DFT results

We ran rev-vdW-DF2 on the band of the O-H stretch of OH bonded to Ge (one mode per cell) at the reacting site before the step Ge-O-H* + Hf(NMe2)4 → Ge-O-Hf(NMe2)3* + HNMe2 (earlier: GeCl4 binds at O-H and loses Cl as HCl, then H2O replaces the grafted group's Cl with OH, releasing HCl (three times)) on hydroxylated (101) face of α-cristobalite SiO₂ with 4.9 OH nm⁻² present as single silanols (1.6 nm² surface cell) and found that its mean length of the bonds involved in the stretch is 0.974 Å.

When the band of the Si-N stretch of NH2 bonded to Si (mixed with the motion of the slab's own bonds; 5 modes per cell) at the reacting site before the step N-H* + Hf(NMe2)4 → N-Hf(NMe2)3* + HNMe2 on (0001) face of beta-Si₃N₄ carrying 6.0 NH₂ sites and 6.0 NH sites per nm² (1.5 nm² surface cell) is calculated with r2SCAN+rVV10, the mean length of the bonds involved in the stretch is 1.728 Å and the Cartesian interatomic force constant along the bond is 20.2 eV/Å².

We ran rev-vdW-DF2 on the band of the Si-C stretch of CH3 bonded to Si (one mode per cell) at the reacting site after the step Ga(CH3)3(g) → Ga(CH3)2* + CH3* (at two bonded surface atoms (bare Si and bare Si)) on otherwise H-passivated (110) surface of Si (1.3 nm² surface cell) (remark: the product may have lower forms) and found that its mean length of the bonds involved in the stretch is 1.904 Å.

When the band of the symmetric Hf-O stretch of O bonded to two Hf and Mo (mixed with the antisymmetric Mo-F stretch of F bonded to Hf and Mo; Hf-O stretch of OH bonded to two Hf; one mode per cell) at the reacting site before the step O-MoF5* + H2O → O-MoF4(OH)* + HF (earlier: MoF6 binds at O-H and loses F as HF) on OH-covered monoclinic HfO₂(1̄11) (2.3 terminal OH nm⁻², 2.3 bridging OH nm⁻²) (1.3 nm² surface cell) is calculated with r2SCAN+rVV10 (remark: other bonds also changed, which the equation doesn't show), the mean length of the bonds involved in the stretch is 2.164 Å and the Cartesian interatomic force constant along the bond is 4.2 eV/Å².